Simulation summary

| compound | system | functional | remark | result |
|---|---|---|---|---|
| an adlayer of CH on Mo(110) | 1.12 nm² cell | optB88-vdW//rev-vdW-DF2 | - | adlayer formation energy per adsorbate at 0.9/nm², with gaseous CH4 and H2 as reference states 0.21 eV; adlayer formation energy per adsorbate at 3.6/nm², with gaseous CH4 and H2 as reference states 0.16 eV; adlayer formation energy per adsorbate at 5.3/nm², with gaseous CH4 and H2 as reference states 0.35 eV; adlayer formation energy per adsorbate at 7.1/nm², with gaseous CH4 and H2 as reference states 0.43 eV; adlayer formation energy per adsorbate at 8.9/nm², with gaseous CH4 and H2 as reference states 0.58 eV; adlayer formation energy per adsorbate at 10.7/nm², with gaseous CH4 and H2 as reference states 0.71 eV |
| the aqueous cleavage of the Si-N bond of Si(OH)3-N(SiH3)2 (a cluster model of silicon nitride) by H3PO4 with H3O⁺ | 3 further explicit waters, etchant at 1 mol/L, its parts already together, associative path | ωB97M-V/C-PCM//B3LYP-D4 | this method missed its lab check; the change with temperature is unreliable; ωB97M-V's Si-N barriers are far below those from measured etch rates | log10 of the reaction rate per bond in 1/s from the Eyring equation at 80 °C with the preassociated etchant complex at 1 M 5.1; log10 of the reaction rate per bond in 1/s from the Eyring equation at 160 °C with the preassociated etchant complex at 1 M 4.6 |